the reaction Ru(hfac)2(CO)* → Ru(hfac)(CO)* + hfac* on Ru(0001), hfac: hexafluoroacetylacetonate by harmonic transition-state theory on r2SCAN+rVV10//rev-vdW-DF2 (remark: the same calculation in rev-vdW-DF2 missed its lab check on barriers; the saddle has no imaginary mode on a rigid slab) → log10 of the forward rate constant in s⁻¹ (200 °C) 1.7, log10 of the forward rate constant in s⁻¹ (300 °C) 3.8, log10 of the forward rate constant in s⁻¹ (400 °C) 5.2, log10 of the backward rate constant in s⁻¹ (300 °C, per site at unit coverages) 3.7
decomposition of adsorbed Zn(C2H5)2 to adsorbed Zn(C2H5) and adsorbed C2H5 on Mo(110) with 14.3 preadsorbed Zn atoms per nm², surface cell area 1.12 nm² by harmonic transition-state theory on rev-vdW-DF2 (remark: this method missed its lab check on clean surfaces' barriers; may be too fast, as any rise to the separated fragments isn't counted) → log10 of the forward rate constant in s⁻¹ (200 °C) 10.7, log10 of the forward rate constant in s⁻¹ (300 °C) 10.9, log10 of the forward rate constant in s⁻¹ (400 °C) 11.1, log10 of the reaction probability per collision from the gas (300 °C) -0.3